Q: What does PBEsol give for Rh$_{4}$PdSi$_{2}$ (R$\bar{3}$m) (remark: without LO-TO splitting)?
A: The highest zone-center phonon frequency is 325 cm⁻¹.